Simulation summary

Compound, Space group, System, Method, Formation energy E_f [eV]
Bi3SbS6, P21/m, "neutral S vacancy, S-rich", r2SCAN+rVV10, 1.47
InSbSe, Pbam, "neutral indium vacancy, indium chemical potential at its upper limit", r2SCAN+rVV10, 2.11
Ag2ZnSiO4, Pc, "neutral O vacancy, O-rich", r2SCAN meta-GGA, 3.71
MnNb3O6, C2/m, "neutral oxygen vacancy, oxygen chemical potential at its upper limit", r2SCAN meta-GGA, 4.71
orthorhombic SrCeO3, -, "neutral strontium vacancy, strontium chemical potential at its upper limit", r2SCAN meta-GGA, 8.40
Ho2Ir3Ga9, Cmcm, "neutral gallium vacancy, gallium chemical potential at its upper limit", r2SCAN meta-GGA, 2.00
ZnBeTe2, P-4m2, "neutral tellurium vacancy, tellurium chemical potential at its upper limit", r2SCAN+rVV10, 3.39
Al6Ge5, R-3c, "neutral aluminum vacancy, aluminum chemical potential at its upper limit", r2SCAN meta-GGA, 1.53
α-Mg2V2O7, -, "neutral vanadium vacancy, vanadium chemical potential at its upper limit", r2SCAN meta-GGA, 11.35
YTiNbO6, P2_1/c, "neutral oxygen vacancy, oxygen chemical potential at its upper limit", r2SCAN meta-GGA, 5.95
Si2ON2, Cmc21, "neutral N vacancy, N-rich", r2SCAN meta-GGA, 5.92
InSb2Te, P4/mmm, "neutral tellurium vacancy, tellurium chemical potential at its upper limit", r2SCAN+rVV10, 1.69
BaPt, P6_3/mmc, "neutral barium vacancy, barium chemical potential at its upper limit", r2SCAN meta-GGA, 2.49
SbAs3Te6, Cm, "neutral tellurium vacancy, tellurium chemical potential at its upper limit", r2SCAN+rVV10, 0.80
LiNiSnO4, Imma, "neutral O vacancy, O-rich", r2SCANh, 2.10
Ruddlesden–Popper Sr3Ti2O7, I4/mmm, "neutral oxygen vacancy, oxygen chemical potential at its upper limit", r2SCAN meta-GGA, 4.51